According to r2SCAN with HSE06 band edges, Co at the Ga position (Co_Ga) in GaAs (with the pure elements as reservoirs) (remark: not checked against measurements) has a formation energy with the Fermi level at midgap of 1.29 eV and a most stable charge state with the Fermi level at midgap of -1 e.
According to r2SCAN with HSE06 band edges, an interstitial Cr atom (Cr_i) in bixbyite Sc2O3 (with the pure elements as reservoirs) (remark: a lower state may be missing; an unsure finite-size correction; not checked against measurements) has a formation energy with the Fermi level at midgap of 1.65 eV and a most stable charge state with the Fermi level at midgap of 3 e.
According to rev-vdW-DF2 with HSE06 band edges, an interstitial W atom (W_i) in rutile TiO2 in P4_2/mnm, tetragonal (with the pure elements as reservoirs) (remark: a lower state may be missing; the guest may have taken a host atom's site; an unsure finite-size correction; not checked against measurements) has a formation energy with the Fermi level at midgap of -4.14 eV and a most stable charge state with the Fermi level at midgap of 6 e.
At the rev-vdW-DF2 with HSE06 band edges level, an interstitial Mg atom (Mg_i) in cassiterite (SnO2) (with the pure elements as reservoirs) (remark: a lower state may be missing; not checked against measurements) shows a formation energy with the Fermi level at midgap of -3.71 eV and a most stable charge state with the Fermi level at midgap of 2 e.
At the rev-vdW-DF2 with HSE06 band edges level, P at the La position (P_La) in hexagonal La2O3 in P-3m1, trigonal (with the pure elements as reservoirs) (remark: not checked against measurements) shows a formation energy with the Fermi level at midgap of 3.70 eV and a most stable charge state with the Fermi level at midgap of 2 e.
At the rev-vdW-DF2 with HSE06 band edges level, Al at the Ta position (Al_Ta) in Ta3N5 in Cmcm, orthorhombic (on the 8f site with 6 N neighbours at a mean 2.09 Å, with the pure elements as reservoirs) (remark: not checked against measurements) shows a formation energy with the Fermi level at midgap of 2.27 eV and a most stable charge state with the Fermi level at midgap of -2 e.
According to rev-vdW-DF2 with HSE06 band edges, Ge at the S position (Ge_S) in hawleyite (CdS) (with the pure elements as reservoirs) (remark: not checked against measurements) has a formation energy with the Fermi level at midgap of 3.72 eV and a most stable charge state with the Fermi level at midgap of 0.00 e.
According to HSE06, Zn at a substitutional site (Zn_C) in C in Fd-3m, cubic (with the pure elements as reservoirs) (remark: not checked against measurements) has a formation energy with the Fermi level at midgap of 9.70 eV, a most stable charge state with the Fermi level at midgap of -1 e, an E_f(q = +1, EF = E_VBM) of 9.41 eV, an E_f(q = 0, EF = E_VBM) of 10.42 eV, an E_f(q = -1, EF = E_VBM) of 12.35 eV and an E_f(q = -2, EF = E_VBM) of 15.37 eV.
At the rev-vdW-DF2 with HSE06 band edges level, Al on In's site in bixbyite In2O3 in Ia-3 (on the 8a site with 6 O neighbours at a mean 2.18 Å, with the pure elements as reservoirs) (remark: not checked against measurements) shows a formation energy with the Fermi level at midgap of -3.22 eV and a most stable charge state with the Fermi level at midgap of 0.00 e.
At the HSE06 level, B at the N position (B_N) in alpha-Si3N4 (on the 2a site with 3 Si neighbours at a mean 1.73 Å, with the pure elements as reservoirs) (remark: not checked against measurements) shows a formation energy with the Fermi level at midgap of 3.83 eV, a most stable charge state with the Fermi level at midgap of 0.00 e, an E_f(q = +1, EF = E_VBM) of 3.30 eV, an E_f(q = 0, EF = E_VBM) of 3.83 eV, an E_f(q = -1, EF = E_VBM) of 7.85 eV and an E_f(q = -2, EF = E_VBM) of 12.69 eV.
At the r2SCAN+rVV10 with HSE06 band edges level, Sr at the W position (Sr_W) in 2H-WSe2 (with the pure elements as reservoirs) (remark: not converged with the cell's size; not checked against measurements) shows a formation energy with the Fermi level at midgap of 2.24 eV and a most stable charge state with the Fermi level at midgap of -1 e.
At the HSE06 level, interstitial H in AlSb in F-43m (with the pure elements as reservoirs) (remark: not checked against measurements) shows a formation energy with the Fermi level at midgap of 1.09 eV, a most stable charge state with the Fermi level at midgap of -1 e, an E_f(q = +1, EF = E_VBM) of 0.67 eV and an E_f(q = -1, EF = E_VBM) of 1.97 eV.
At the HSE06 level, an interstitial Ta atom (Ta_i) in ZnTe (with the pure elements as reservoirs) (remark: a lower state may be missing; a hybrid suits this metal reservoir poorly; not checked against measurements) shows a formation energy with the Fermi level at midgap of 4.04 eV, a most stable charge state with the Fermi level at midgap of 2 e, an E_f(q = +2, EF = E_VBM) of 1.71 eV, an E_f(q = +1, EF = E_VBM) of 3.07 eV and an E_f(q = 0, EF = E_VBM) of 4.96 eV.
According to HSE06, S at the Se position (S_Se) in wurtzite CdSe (with the pure elements as reservoirs) (remark: not checked against measurements) has a formation energy with the Fermi level at midgap of -0.04 eV, a most stable charge state with the Fermi level at midgap of 0.00 e and an E_f(q = 0, EF = E_VBM) of -0.04 eV.
At the rev-vdW-DF2 with HSE06 band edges level, Rh on Ge's site in diamond-cubic Ge in Fd-3m (with the pure elements as reservoirs) (remark: an unsure finite-size correction; not checked against measurements) shows a formation energy with the Fermi level at midgap of 0.53 eV and a most stable charge state with the Fermi level at midgap of -1 e.
According to HSE06, Sc at the Ge position (Sc_Ge) in ordered Ge0.25Si0.75 in P-4m2, tetragonal (an ordered alloy, with the pure elements as reservoirs) (remark: a hybrid suits this metal reservoir poorly; not checked against measurements) has a formation energy with the Fermi level at midgap of 2.04 eV, a most stable charge state with the Fermi level at midgap of -1 e, an E_f(q = +1, EF = E_VBM) of 2.13 eV, an E_f(q = 0, EF = E_VBM) of 2.25 eV and an E_f(q = -1, EF = E_VBM) of 2.50 eV.
At the r2SCAN with HSE06 band edges level, an interstitial Co atom (Co_i) in α-AlF3 in R-3c, rhombohedral (with the pure elements as reservoirs) (remark: a lower state may be missing; not checked against measurements) shows a formation energy with the Fermi level at midgap of 2.99 eV and a most stable charge state with the Fermi level at midgap of 1 e.
At the r2SCAN+rVV10 with HSE06 band edges level, Mg on As's site in alpha-As2Te3 in C2/m (on the 4i site with 6 Te neighbours at a mean 2.88 Å, with the pure elements as reservoirs) (remark: not checked against measurements) shows a formation energy with the Fermi level at midgap of -1.75 eV and a most stable charge state with the Fermi level at midgap of -1 e.
According to rev-vdW-DF2 with HSE06 band edges, Sn on In's site in zinc-blende InSb in F-43m (with the pure elements as reservoirs) (remark: an unsure finite-size correction; not checked against measurements) has a formation energy with the Fermi level at midgap of 0.17 eV and a most stable charge state with the Fermi level at midgap of 1 e.
At the rev-vdW-DF2 with HSE06 band edges level, Cu at the Ti position (Cu_Ti) in rhombohedral BaTiO3 in R3m, rhombohedral (with the pure elements as reservoirs) (remark: not checked against measurements) shows a formation energy with the Fermi level at midgap of 8.65 eV and a most stable charge state with the Fermi level at midgap of -2 e.
At the rev-vdW-DF2 with HSE06 band edges level, La at the Hf position (La_Hf) in CdI2-type HfS2 (with the pure elements as reservoirs) (remark: not checked against measurements) shows a formation energy with the Fermi level at midgap of 0.37 eV and a most stable charge state with the Fermi level at midgap of -1 e.
At the HSE06 level, Co at the Zr position (Co_Zr) in monoclinic ZrO2 (with the pure elements as reservoirs) (remark: a hybrid suits this metal reservoir poorly; not checked against measurements) shows a formation energy with the Fermi level at midgap of 7.57 eV, a most stable charge state with the Fermi level at midgap of -2 e, an E_f(q = +3, EF = E_VBM) of 7.38 eV, an E_f(q = +2, EF = E_VBM) of 7.87 eV, an E_f(q = -1, EF = E_VBM) of 10.75 eV and an E_f(q = -2, EF = E_VBM) of 12.83 eV.
According to HSE06, Sb at the Mo position (Sb_Mo) in rhombohedral MoS2 (with the pure elements as reservoirs) (remark: a hybrid suits this metal reservoir poorly; not checked against measurements) has a formation energy with the Fermi level at midgap of 5.35 eV, a most stable charge state with the Fermi level at midgap of -1 e, an E_f(q = 0, EF = E_VBM) of 5.86 eV and an E_f(q = -1, EF = E_VBM) of 6.02 eV.
According to rev-vdW-DF2 with HSE06 band edges, Zr at the Pb position (Zr_Pb) in macedonite (PbTiO3) (with the pure elements as reservoirs) (remark: not checked against measurements) has a formation energy with the Fermi level at midgap of -4.96 eV and a most stable charge state with the Fermi level at midgap of 2 e.
At the r2SCAN+rVV10 with HSE06 band edges level, Er at the W position (Er_W) in 2H-WS2 (with the pure elements as reservoirs) (remark: the guest's 4f shell is frozen; not checked against measurements) shows a formation energy with the Fermi level at midgap of -0.15 eV and a most stable charge state with the Fermi level at midgap of -1 e.
According to r2SCAN with HSE06 band edges, Ge on Si's site in FeSi-type RuSi in P213 (with the pure elements as reservoirs) (remark: an unsure finite-size correction; not checked against measurements) has a formation energy with the Fermi level at midgap of 0.89 eV and a most stable charge state with the Fermi level at midgap of 0.00 e.
At the rev-vdW-DF2 with HSE06 band edges level, Sb on Be's site in wurtzite BeO in P63mc (with the pure elements as reservoirs) (remark: not converged with the cell's size; not checked against measurements) shows a formation energy with the Fermi level at midgap of 10.85 eV and a most stable charge state with the Fermi level at midgap of 1 e.
At the r2SCAN with HSE06 band edges level, La at the In position (La_In) in InN (with the pure elements as reservoirs) (remark: an unsure finite-size correction; not checked against measurements) shows a formation energy with the Fermi level at midgap of -2.29 eV and a most stable charge state with the Fermi level at midgap of 0.00 e.
At the r2SCAN+rVV10 with HSE06 band edges level, Li on In's site in zinc-blende InAs in F-43m (with the pure elements as reservoirs) (remark: not checked against measurements) shows a formation energy with the Fermi level at midgap of 1.34 eV and a most stable charge state with the Fermi level at midgap of -2 e.
According to r2SCAN with HSE06 band edges, O at a substitutional site (O_Si) in Si (with the pure elements as reservoirs) (remark: not checked against measurements) has a formation energy with the Fermi level at midgap of -0.46 eV and a most stable charge state with the Fermi level at midgap of 0.00 e.
According to r2SCAN+rVV10 with HSE06 band edges, interstitial Ru in GeAsSe in Pnna (with the pure elements as reservoirs) (remark: a lower state may be missing; not checked against measurements) has a formation energy with the Fermi level at midgap of 1.90 eV and a most stable charge state with the Fermi level at midgap of 0.00 e.
At the HSE06 level, In at the Nb position (In_Nb) in ferroelectric LiNbO3 (with the pure elements as reservoirs) (remark: a hybrid suits this metal reservoir poorly; not checked against measurements) shows a formation energy with the Fermi level at midgap of 6.19 eV, a most stable charge state with the Fermi level at midgap of -2 e, an E_f(q = +4, EF = E_VBM) of 3.97 eV, an E_f(q = +3, EF = E_VBM) of 4.78 eV, an E_f(q = +2, EF = E_VBM) of 5.92 eV and an E_f(q = +1, EF = E_VBM) of 7.23 eV.